With DFT-HSE06, we obtain for silver at the silicon position in 4H-silicon carbide (lowest formation energy configuration for each q) (remark: the spin is unsure; not checked against measurements) an Ω_rel for q = -1 with E_F at the valence-band maximum of 9.2 Å3, a trace of the relaxation volume tensor for q = -1, E_F at the CBM of 8.8 Å3, a sensitivity of the defect formation energy to biaxial tensile strain in the (001) plane, charge state -1, electron chemical potential at the VBM of -134 meV/% and a ∂E_form/∂ε for [100] uniaxial loading with free lateral relaxation, tensile strain positive, charge -1, Fermi energy at the VBM of -53 meV/%.

Calculations on platinum in an interstitial position in α-quartz silicon dioxide (overall spin moment 1 μB when the defect charge is +1, 0 μB when it is 0) with DD-r2SCAN (remark: such values missed their lab check) yield a reorganization energy in charge state +1, from the optimized geometry of charge state 0 of 1.99 eV, a Huang-Rhys parameter for charge state +1, from the relaxed geometry of charge state 0 of 100, a ħΩ (charge +1, +1/0 configuration coordinate) of 17 meV, a reorganization energy in charge state 0, from the optimized geometry of charge state +1 of 1.61 eV, a Huang-Rhys parameter for charge state 0, from the relaxed geometry of charge state +1 of 78 and a ħΩ (charge 0, +1/0 configuration coordinate) of 17 meV.

With HISS, we obtain for a substitutional palladium impurity in diamond cubic silicon (space group #227) (overall spin moment 1 μB when the defect charge is +1, 0 μB when it is 0) (remark: the spin is unsure; a lower electronic state was found; the carrier changes its orbital on the way; such barriers missed their lab check, and real ones can be far lower) a hole capture barrier E_b (classical, CCD, initial charge state q = 0) of 0.15 eV and a Marcus barrier height for hole trapping at the defect with charge 0 of 0.09 eV.

Calculations on CO2 adsorbed on the clean Mo(110) surface (not dissociated, surface concentration 0.89E14 cm-2) with rev-vdW-DF2 (remark: at best metastable, as a reacted form is lower in r2SCAN+rVV10) yield a d_min(C_ads-Mo_surf) of 2.10 Å.